Calculated properties

single Ru adatom at an A step (square microfacet) of Ru(0001) whose edge carries Zn in every third site by transition-state theory on PBEsol (remark: the same calculation in r2SCAN+rVV10 missed its lab check on barriers; the adatom is metastable, as it's lower once it enters or rearranges the surface; the added element's arrangement is assumed; the prefactor is assumed, and may be tenfold off) -> interlayer mass-transport rate per path, exchange mechanism, downward, at 25 °C 5500 s⁻¹, interlayer mass-transport rate per path, exchange mechanism, downward, at 100 °C 320000 s⁻¹, interlayer mass-transport rate per path, exchange mechanism, downward, at 250 °C 3.3e+07 s⁻¹, interlayer mass-transport rate per path, exchange mechanism, downward, at 400 °C 4.3e+08 s⁻¹
one adsorbed Ir atom at a B-type step (triangular microfacet) of Ir(111) with an alternating Ir–Al step edge by transition-state theory on PBEsol with r²SCAN+rVV10's prefactor (remark: the same calculation in r2SCAN+rVV10 missed its lab check on barriers; the adatom is metastable, as it's lower once it enters or rearranges the surface; the added element's arrangement is assumed; the prefactor is assumed, and may be tenfold off; only a scale, as the barrier is under 3 kT) -> interlayer mass-transport rate per path, exchange mechanism, downward, at 25 °C 4.8e+11 s⁻¹, interlayer mass-transport rate per path, exchange mechanism, downward, at 100 °C 6.5e+11 s⁻¹, interlayer mass-transport rate per path, exchange mechanism, downward, at 250 °C 9.3e+11 s⁻¹, interlayer mass-transport rate per path, exchange mechanism, downward, at 400 °C 1.1e+12 s⁻¹
single Al adatom at a B-type step on Al(111) by transition-state theory on RPBE with r²SCAN+rVV10's prefactor (remark: the same calculation in r2SCAN+rVV10 missed its lab check on barriers; the prefactor is assumed, and may be tenfold off; only a scale, as the barrier is under 3 kT) -> interlayer mass-transport rate per path, exchange mechanism, downward, at 25 °C 3.7e+11 s⁻¹, interlayer mass-transport rate per path, exchange mechanism, downward, at 100 °C 5.9e+11 s⁻¹, interlayer mass-transport rate per path, exchange mechanism, downward, at 250 °C 9.9e+11 s⁻¹, interlayer mass-transport rate per path, exchange mechanism, downward, at 400 °C 1.3e+12 s⁻¹
one adsorbed Cu atom at an A-type step (square microfacet) of Cu(111) with an alternating Cu–Ge step edge by transition-state theory on r²SCAN+rVV10 (remark: this method missed its lab check on barriers; the added element's arrangement is assumed; the prefactor is assumed, and may be tenfold off; only a scale, as the barrier is under 3 kT) -> interlayer mass-transport rate per path, exchange mechanism, downward, at 400 °C 1.2e+11 s⁻¹
Mo adatom at a close-packed step on Mo(110) with Ge at alternate step-edge sites by transition-state theory on r²SCAN+rVV10 (remark: this method missed its lab check on barriers; the adatom is metastable, as it's lower once it enters or rearranges the surface; a lower route may have been missed; the slab's magnetism may be an artefact; the added element's arrangement is assumed; the prefactor is assumed, and may be tenfold off) -> interlayer mass-transport rate per path, exchange mechanism, downward, at 25 °C 4800 s⁻¹, interlayer mass-transport rate per path, exchange mechanism, downward, at 100 °C 260000 s⁻¹, interlayer mass-transport rate per path, exchange mechanism, downward, at 250 °C 2.5e+07 s⁻¹, interlayer mass-transport rate per path, exchange mechanism, downward, at 400 °C 3.1e+08 s⁻¹
one adsorbed Rh atom at an A-type step (square microfacet) of Rh(111) with an alternating Rh–Sb step edge by transition-state theory on RPBE with PBEsol's prefactor (remark: the same calculation in r2SCAN+rVV10 missed its lab check on barriers; the adatom is metastable, as it's lower once it enters or rearranges the surface; the added element's arrangement is assumed; the prefactor is assumed, and may be tenfold off; only a scale, as the barrier is under 3 kT) -> interlayer mass-transport rate per path, exchange mechanism, downward, at 25 °C 1.5e+12 s⁻¹, interlayer mass-transport rate per path, exchange mechanism, downward, at 100 °C 1.5e+12 s⁻¹, interlayer mass-transport rate per path, exchange mechanism, downward, at 250 °C 1.6e+12 s⁻¹, interlayer mass-transport rate per path, exchange mechanism, downward, at 400 °C 1.7e+12 s⁻¹
a single Cu adatom at an A step (with a square microfacet) of Ni(111) by transition-state theory on RPBE (remark: the same calculation in r2SCAN+rVV10 missed its lab check on barriers; the prefactor is assumed, and may be tenfold off) -> interlayer mass-transport rate per path, exchange mechanism, downward, at 25 °C 48 s⁻¹, interlayer mass-transport rate per path, exchange mechanism, downward, at 100 °C 6400 s⁻¹, interlayer mass-transport rate per path, exchange mechanism, downward, at 250 °C 1.7e+06 s⁻¹, interlayer mass-transport rate per path, exchange mechanism, downward, at 400 °C 3.6e+07 s⁻¹
Ta monomer at an A step (square microfacet) on Co(0001) by transition-state theory on RPBE (remark: the same calculation in r2SCAN+rVV10 missed its lab check on barriers; the prefactor is assumed, and may be tenfold off) -> interlayer mass-transport rate per path, exchange mechanism, downward, at 25 °C 5.3e+09 s⁻¹, interlayer mass-transport rate per path, exchange mechanism, downward, at 100 °C 1.8e+10 s⁻¹, interlayer mass-transport rate per path, exchange mechanism, downward, at 250 °C 6.9e+10 s⁻¹
single Mo adatom at a densely packed step edge of W(110) by transition-state theory on r²SCAN+rVV10 (remark: this method missed its lab check on barriers; the slab's magnetism may be an artefact; the prefactor is assumed, and may be tenfold off) -> interlayer mass-transport rate per path, exchange mechanism, downward, at 25 °C 4.6e-12 s⁻¹, interlayer mass-transport rate per path, exchange mechanism, downward, at 100 °C 2.6e-07 s⁻¹, interlayer mass-transport rate per path, exchange mechanism, downward, at 250 °C 0.067 s⁻¹, interlayer mass-transport rate per path, exchange mechanism, downward, at 400 °C 67 s⁻¹
single Pt adatom at an A-type step on Pt(111) by transition-state theory on PBEsol (remark: the same calculation in r2SCAN+rVV10 missed its lab check on barriers; the prefactor is assumed, and may be tenfold off) -> interlayer mass-transport rate per path, exchange mechanism, downward, at 25 °C 2.3e+06 s⁻¹, interlayer mass-transport rate per path, exchange mechanism, downward, at 100 °C 3.6e+07 s⁻¹, interlayer mass-transport rate per path, exchange mechanism, downward, at 250 °C 8.1e+08 s⁻¹, interlayer mass-transport rate per path, exchange mechanism, downward, at 400 °C 4.5e+09 s⁻¹